r2SCAN+rVV10 run on amorphous SiO2 surface with OH at an areal density of 4.1 nm⁻², Hf atom (in C3H8HfN; bonded to N, and to 4 O of the surface) of the adsorbed product of the step O-H* + (O)2Hf(NEtMe)2* → (O)3Hf(NEtMe)* + HNEtMe (earlier: Hf(NEtMe)4 binds at O-H and loses NEtMe as HNEtMe, then the grafted group loses NEtMe as HNEtMe to another O-H), adsorbate coverage of 0.69 per nm² (remark: one small patch, and a learned potential made the glass; the surface is metastable, as it has a lower form; the product may have lower forms) finished: Hf-N bond distance = 1.97 angstrom, shortest adsorbate–surface Hf–O distance = 2.01 angstrom, longest Hf–O bond length to the surface = 2.33 angstrom, vertical offset Δz from the highest non-H atom of the pre-adsorption surface = 0.1 angstrom
r2SCAN+rVV10 run on Ge(100)-(2×1):H with H–Ge–Ge–H dimers, Hf atom (in C6H18HfN3; bonded to 3 N, and to Ge of the surface) of the adsorbed product of the step Ge-H* + Hf(NMe2)4 → Ge-Hf(NMe2)3* + HNMe2, adsorbate coverage of 0.78 per nm² (remark: the product may have lower forms) finished: Hf-N bond distance = 2.00 angstrom, adsorbate–surface Hf–Ge bond length = 2.78 angstrom, vertical offset Δz from the highest non-H atom of the pre-adsorption surface = 2.9 angstrom
r2SCAN+rVV10 run on hydroxylated monoclinic HfO2(-111), with 2.3 terminal OH and 2.3 bridging OH per nm², Hf atom (in C2H6HfN; bonded to N, and to 4 O of the surface) of the adsorbed product of the step O-H* + (O)2Hf(NMe2)2* → (O)3Hf(NMe2)* + HNMe2 (earlier: Hf(NMe2)4 binds at O-H and loses NMe2 as HNMe2, then the grafted group loses NMe2 as HNMe2 to another O-H), coverage 0.76 per nm² (remark: the product may have lower forms) finished: Hf-N bond distance = 2.03 angstrom, shortest adsorbate–surface Hf–O distance = 1.89 angstrom, longest Hf–O bond length to the surface = 2.67 angstrom, vertical offset Δz from the highest non-H atom of the pre-adsorption surface = 0.5 angstrom
r2SCAN+rVV10 run on bare Rh(111), Hf atom (bonded to 3 N and 5 C) of intact adsorbed HfCp(NMe2)3, coverage 1.01 per nm² finished: Hf-N bond distance = 2.17 angstrom, shortest Hf-C bond distance = 2.62 angstrom, longest Hf–C bond length = 2.65 angstrom, vertical offset Δz from the highest non-H atom of the pre-adsorption surface = 2.7 angstrom